Calculated properties

NiPdIrSi6 (Imm2, #44)
functional: GGA-PBEsol
density of states within about 0.2 eV of the Fermi energy: 0.190 states/eV per atom

Sr2GaNbO6 (P4/mmm), +2.4% shear strain between [100] and [001]
functional: GGA-PBEsol
⟨dNN⟩: 2.091 angstrom
shortest O–neighbor distance in the first coordination shell: 1.943 angstrom
distance from oxygen to the furthest atom in its first coordination sphere: 2.025 angstrom